formula & system & method & remark & result \\
\hline
R3m InGaZnO$_{4}$ with W substituted for 6.25% of the Zn atoms (7.7×10²⁰ cm⁻³) & Ga and Zn in separate layers, periodic neutral dopants, undoped r2SCAN lattice, site symmetry 3m, no SOC & r²SCAN & the same calculation in HSE06 missed its lab check & absorption-edge blueshift of the pristine host in the rigid-band approximation (RBA) at equivalent electron doping 1.439 eV; optical effective mass for the same electron doping modeled by a rigid Fermi-level shift in the undoped host 0.498 m₀; unscreened ħω_p (undoped host, rigid bands, same electron concentration) 2.06 eV \\
rutile GeO2 (P42/mnm) with Cl on 3.12% of the O sites (2.2×10²¹ cm⁻³) & periodic array of neutral dopants, at the undoped r2SCAN lattice, no spin-orbit coupling & LAK on r2SCAN geometries & the same calculation in HSE06 missed its lab check & absorption-edge blueshift of the pristine host in the rigid-band approximation (RBA) at equivalent electron doping 1.848 eV; optical effective mass for the same electron doping modeled by a rigid Fermi-level shift in the undoped host 0.553 m₀; unscreened ħω_p (undoped host, rigid bands, same electron concentration) 2.36 eV \\
Re-substituted InGaZnO$_{4}$ (R3m, 11.1% of the In sublattice, 1.4×10²¹ cm⁻³) & gallium and zinc occupying different crystal layers, neutral dopant superlattice, r2SCAN cell parameters of the undoped host, SOC excluded & LAK on r2SCAN geometries & the same calculation in HSE06 missed its lab check & absorption-edge blueshift of the pristine host in the rigid-band approximation (RBA) at equivalent electron doping 1.323 eV; optical effective mass for the same electron doping modeled by a rigid Fermi-level shift in the undoped host 0.466 m₀; unscreened ħω_p (undoped host, rigid bands, same electron concentration) 2.01 eV \\
heavily doped InSb (F-43m) with 6.25% substitution of In by Zn ([Zn] = 9.0×10²⁰ cm⁻³) & neutral dopants in a periodic supercell, lattice constants fixed at the undoped r2SCAN+rVV10 values, without SOC & LAK on r2SCAN geometries & the same calculation in HSE06 missed its lab check & increase in the optical gap ΔE$_{g}$,opt 0.580 eV; optical effective mass of the valence-band holes 0.407 m₀; unscreened Drude plasma energy 1.75 eV \\